DFT (r2SCAN) predicts that tetragonal Cu2InGaTe4 (space group No. 121) has a formation energy per atom of -0.36 eV/atom.
DFT (r2SCAN) predicts that Ba2PbWO6 (space group C2/m) has a bulk modulus K of 111 GPa.
PET-MAD-S 1.6 (machine-learned potential) gives tetragonal CdZn4Se5 (space group No. 119) a cell volume per atom of 23.9 Å^3/atom.
DFT (PBEsol) predicts that hexagonal NaInSbH (space group No. 186) (lattice fixed to that of NaInAsH) has a computed energy band gap of 0.49 eV.
hybrid DFT (HSE06) gives cubic Li2ZnTi3O8 (space group No. 198) ((001) plane strained biaxially by -1.6%) a computed minimum direct energy gap of 4.925 eV.
DFT (PBEsol) predicts that cubic MnZn12 (space group No. 204) has a net magnetization of 0.16 Bohr magnetons per atom.
SCAN+rVV10 predicts that PtSSe (space group P63mc) has a conduction-band effective mass of 0.27 mₑ.
DFT (PBEsol) gives orthorhombic CaMgTi4O10 (space group No. 38) (uniaxial strain ∥ [001]: +1%) (remark: doubtful) a conduction-band effective mass of 1.26 mₑ.